## Mg2ZnCl6, ultrathin sheet
DFT-LDA results
calculated minimum direct band gap: 4.547 eV

## InAl2P3 (Cm)
MACE-MPA-0 (machine-learned potential) results
formation energy per atom: -0.5 eV atom⁻¹

## MnCl2 (C2/m), -2.4% biaxial strain in the (001) plane
rVV10 results
maximum first-shell Cl–neighbour separation r_max: 2.535 angstrom
lattice strain Δd/d0 of the (001) planes: 1.936 %

## Na2VF6 (P-31m)
PET-OMat-S (machine-learned potential) results
θD^el: 387.8 K